First-principles data

HfTi3O8 in P2/m, +2.4% biaxial strain in the (001) plane; PBE; strain energy per atom 12.17 meV/atom; average in-plane stress (tensile positive) 7.370 GPa
zirconium titanate (ZrTiO$_4$) in P4/mmm; PBEsol; cell volume per atom 10.0 Å^3/atom
L12 FePd$_3$; LDA; magnetization M 1.07 Bohr magnetons per atom [experiment: saturation moment per atom 1.1 μB (Cu3Au type, polycrystal, atomically ordered, extrapolated to 0 K, magnetisation)]
GeSSeSn in Pmc2$_1$; rVV10; electron band mass 0.28 m_0
AlB$_2$N$_3$ in P-6m2; PBE+D3(BJ) (remark: doubtful); unit-cell edge length c 20.28 Å
intermetallic TiWAl in P-6m2; RPBE; N(E$_F$) 0.465 states/eV per atom; mean carrier speed at the Fermi energy 4.833 10⁵ m/s
hafnium tantalum silicide (HfTaSi) in Ima2; PBE; ΔH$_f$ -0.63 eV/atom
α-lithium aluminum oxide, +1% biaxial strain parallel to (0001); GW (G0W0@PBE); computed VBM–CBM gap 8.95 eV
cadmium zinc sulfide (Cd$_4$ZnS$_5$) in Imm2; LDA; electron band mass 0.10 m_0
scandium nitride (ScN) in F-43m, at the lattice parameters of InN; optB86b-vdW; ν$_H$ 0.296; longitudinal acoustic velocity (polycrystalline average) 7.254 km s⁻¹; transverse elastic wave velocity in the polycrystal 3.905 km s⁻¹; Debye temperature from elastic wave velocities 517.1 K [experiment: unstrained ScN (Fm-3m): Debye temperature 721 K]
indium gallium nitride (InGaN$_2$) in P-4m2, +1% uniaxial deformation along [100]; PBE; cell volume per atom 13.9 Å^3/atom
Al$_2$AsP in R3m; PBEsol; static relative permittivity 11.0
gamma′-Co$_3$Ta; PBE; a-axis lattice constant 3.633 Å; volumetric mass density 12.38 g/cm^3; average nearest-neighbor distance 2.569 Å [experiment: a = 3.647 Å (α, Cu3Au type, metastable phase, X-ray diffraction), density 12.25 g/cm³ (α, Cu3Au type, X-ray density, metastable phase, X-ray diffraction)]
hafnium zirconium sulfide (HfZr$_3$S$_8$) in P4/mmm, at 5 GPa; GFN1-xTB (tight binding); N(E) within ~0.4 eV of E$_F$ 0.718 states/eV per atom
indium lead bismuth oxide (InPb$_2$BiO$_6$) in Fm-3m; BLYP (remark: doubtful: it includes the strain energy of another functional's geometry); ΔH$_f$ -0.93 eV/atom
lithium tantalum niobium oxide (Li$_2$TaNbO$_6$) in R3, -1.5% biaxial strain parallel to (0001); MACE-MPA-0 (machine-learned potential); cell volume per atom 10.7 Å^3/atom
Cd$_2$SSe in P4/mmm, input geometry: Pmm2, No. 25; PET-OMat-S (machine-learned potential); ΔE relative to P4/mmm 0.00 meV/atom
lithium manganese iron oxide (Li$_2$MnFeO$_4$) in P2, +1.5% uniaxial deformation along [010]; PBEsol; a-axis lattice constant 2.862 Å; length of lattice vector b 5.990 Å; volumetric mass density 4.496 g/cm^3; average nearest-neighbor distance 1.967 Å; shortest center-to-vertex distance in the Fe coordination polyhedron 1.912 Å; ⟨ε$_⊥$⟩ -0.456 %
intermetallic YNi$_2$Al$_3$ in P6/mmm, -3% biaxial strain parallel to (11-20); PBEsol; ε$_⊥$ (normal to the (11-20) plane) 2.338 %
ReSTe in R3m; LDA; lowest optical-branch frequency at the BZ center (negative for an imaginary mode) 106.3 1/cm
niobium tungsten oxide (NbW$_3$O$_8$) in Cmmm, +4.5% strain along the [001] axis, no transverse cell relaxation; PBEsol (remark: doubtful: the cells may differ in a second way, such as a distortion that only some of them made, so their differences needn't come from the stated change); average nearest-neighbor distance 2.010 Å; shortest center-to-vertex distance in the O coordination polyhedron 1.973 Å; longest center-to-vertex distance in the O coordination polyhedron 2.122 Å
titanium molybdenum nitride (TiMoN$_2$) in P-3m1; r2SCAN (remark: doubtful: it includes the strain energy of another functional's geometry); ΔH$_f$ -1.14 eV/atom
sodium arsenide (Na$_3$As) in P6$_3$/mmc; PBEsol (remark: without LO-TO splitting); ω$_{max}$(Γ) 212 1/cm
AsB$_3$PSb in P3m1; PET-OMat-S (machine-learned potential); arithmetic mean of the Voigt and Reuss shear moduli 104.3 GPa; VRH Young's modulus 243.3 GPa; C11 265.1 GPa; C12 52.47 GPa; C13 40.54 GPa; C33 297.7 GPa
SrAl2SnO6 in I-42m; r2SCAN; volumetric mass density 5.730 g/cm^3; average nearest-neighbor distance 1.981 Å; a-axis lattice constant 5.282 Å; unit-cell edge length c 7.401 Å; mean distance d$_{avg}$ of the 4 nearest atoms from the Sn site 2.099 Å
bcc zirconium; PBE; N(E) within ~0.2 eV of E$_F$ 1.824 states/eV per atom; mean carrier speed at the Fermi energy 4.008 10⁵ m/s
PbCaVO4 in I4mm; PBE; cell volume per atom 13.1 Å^3/atom
In3Ga5Sb8 in Pm, -0.5% uniaxial strain along [001]; PBE; cell volume per atom 32.3 Å^3/atom
europium magnesium fluoride (Eu$_2$Mg$_7$F$_{18}$) in P-1; PBE+U; a-axis lattice constant 6.848 Å; length of lattice vector b 7.204 Å; unit-cell edge length c 7.491 Å
Ge$_2$Ni$_7$Si$_2$ in P3m1, at 2 GPa; PBEsol; a-axis lattice constant 3.874 Å; unit-cell edge length c 9.746 Å; volumetric mass density 8.028 g/cm^3; average nearest-neighbor distance 2.299 Å; shortest center-to-vertex distance in the Ge coordination polyhedron 2.236 Å; longest center-to-vertex distance in the Ge coordination polyhedron 2.661 Å
cadmium zinc sulfide (CdZnS$_2$) in P3m1, +2.4% biaxial strain parallel to (10-10); r2SCAN; m$_h$* (harmonic average over directions) 0.564 m_0; strain energy per atom 8.244 meV/atom; average in-plane stress (tensile positive) 2.547 GPa
GeO$_8$SnTi$_2$ in Pmmm, +0.8% uniaxial deformation along [001]; PBE+U (remark: doubtful: it includes the strain energy of another functional's geometry); strain energy per atom -2.807 meV/atom